First-principles data

r2SCAN+rVV10 gives Tl2CuBrCl3 [Immm] a magnetization M of 0.00 Bohr magnetons per atom.
r2SCAN meta-GGA predicts that Co4FeV3 [Amm2] has a magnetization M of 0.45 Bohr magnetons per atom.
r2SCAN meta-GGA predicts that Mn2ZrGeC [Cmcm] has an enthalpy of formation of -0.38 eV per atom.
r2SCAN+rVV10 gives C17H15BrOS [P2_1] a hole effective mass at 16° from the a axis of 5.5 m_e, a hole mass 16° off the ab-plane normal of 9.7 m_e and an effective hole mass parallel to b of 16 m_e.